- wurtzite ZnO (space group P63mc), vacancy of O next to a vacancy of Zn, charge +2, spin 1, about Cs symmetry, nucleus: O with 4 Zn at 1.95 to 1.98 Å, 3.04 Å from the atom with the most spin, mean of 2 alike, the higher in isotropic coupling's size of 2 such: HSE06 ¹⁷O Fermi contact term -1.88 MHz, anisotropic ¹⁷O hyperfine coupling constant b (A∥ = a + 2b) -2.90 MHz, oxygen-17 quadrupole coupling constant (QCC) -0.62 MHz, η_EFG 0.26, Voronoi spin population of the atom 0.031 electrons, spin-up minus spin-down s occupation in the atom's PAW sphere 0.001 electrons
- β-Si3N4(0001) termination carrying 6.0 NH2 + 6.0 NH per nm², C atom (in C8H10O2Ru; bonded to O and Ru; one of 2 alike) of the adsorbed product of the step Ru(dmbd)(CO)3 → Ru(dmbd)(CO)2* + CO (dmbd = 2,3-dimethylbutadiene), coverage 0.67 per nm²: HSE06 ΔSCF on r²SCAN+rVV10 geometries (remark: not checked against measurements; the product may have lower forms) core-level C 1s binding-energy shift (relative to C bonded to O and Ru in gaseous Ru(dmbd)(CO)3) -2.55 eV
- Ti_i in amorphous MoN, relaxed from the largest voids, mean over sites: r2SCAN (remark: a learned potential made the glass) Bader charge of Ti at the saddle point of the lowest-barrier hop 1.74 e, Bader atomic volume of Ti at the saddle point of the lowest-barrier jump 8.6 Å3, magnetic moment of Ti at the easiest hop's saddle 0.0 Bohr magnetons, first-neighbor distance of Ti at the saddle of the hop with the lowest activation energy 1.95 Å
- amorphous indium-zinc oxide (1:3 In:Zn), Zn atom (bonded to 4 O; 3.62 Å from the defect) at an O vacancy holding one H (charge -1; as H on metal; the missing O was bonded to 3 In and 1 Zn; nearest metals In at 1.7 Å, Zn at 2.0 Å, Zn at 2.2 Å, Zn at 2.7 Å and Zn at 3.0 Å): r2SCAN (remark: such values missed their lab check; a learned potential made the glass; it may ionize in a larger cell; metals trap two of the electrons, and in HSE06 such forms are almost never as stable as charge +1) ⁶⁷Zn quadrupole coupling constant (C_Q) 13.2 MHz, quadrupolar asymmetry 0.79
- hydroxylated monoclinic HfO2(-111) surface (2.3 terminal OH/nm², 2.3 bridging OH/nm²), surface Hf atom (bonded to 6 O, and to O of the adsorbate; 1.6 Å below the adsorbate-free surface's top heavy atom) beside intact adsorbed SiMe3(OMe), coverage 0.76 per nm²: PBEsol ΔSCF on r²SCAN+rVV10 geometries (remark: its lab check passed, but had no case like this; its calibration, in a metal, may not carry over; at best metastable, as a reacted form is lower; less sure for a transition metal in a compound) Hf 4f7/2 BE (vs. E_vac of the adsorbate-free surface, one-point calibration to experiment) 21.23 eV
- amorphous indium-zinc oxide (1:1 In:Zn), In atom (bonded to 5 O; 3.00 Å from the defect) at an O vacancy (charge 0; the missing O was bonded to 1 In and 3 Zn; nearest metals Zn at 1.5 Å, Zn at 1.7 Å, Zn at 1.7 Å, Zn at 2.7 Å and In at 3.0 Å): HSE06 on r²SCAN geometries (remark: such values missed their lab check, which had only other elements; a learned potential made the glass; it may ionize in a larger cell; includes a lasting rearrangement of the glass) C_Q(¹¹⁵In) 169 MHz
- N-vacancy defect near the interface between Al2O3 and Al0.25Ga0.75N(0001), 6.1 Å into the Al0.25Ga0.75N from interface 2, the N face, (000-1), of Al0.25Ga0.75N against Al2O3, total charge +2, reaction: H in the N vacancy → the vacancy + H on a nearby anion: r²SCAN + harmonic transition-state theory (remark: one path at one site in one model; only H's modes are counted; no tunnelling; not checked against measurements) hydrogen/deuterium rate ratio of the forward reaction at 125 °C 1.1, hydrogen/deuterium rate ratio of the forward reaction at 400 °C 1.3
- amorphous gallium-zinc oxide (1:1 Ga:Zn), Zn atom (neighbours O at 1.89, 1.93 and 1.97 Å; nearest metal Ga at 2.77 Å; 3.61 Å from the defect) at an O vacancy holding one H (charge 0; as H on metal; the missing O was bonded to 1 Ga and 3 Zn; nearest metals Zn at 2.0 Å, Zn at 2.0 Å, Ga at 2.0 Å, Zn at 2.1 Å and Zn at 3.6 Å): HSE06 on r²SCAN geometries (remark: not checked against measurements; a learned potential made the glass; the isotropic part lacks core polarization; this form is never the stable one in HSE06) isotropic ⁶⁷Zn hyperfine coupling constant 161 MHz, smallest-magnitude ⁶⁷Zn A-tensor principal component 150 MHz, intermediate-magnitude ⁶⁷Zn A-tensor principal component 152 MHz, zinc-67 principal hyperfine parameter A of largest magnitude 181 MHz